Cu$_{4}$Ni$_{3}$Mo (P-4m2, #115); PBEsol; net magnetic moment μ 0.0 μB per atom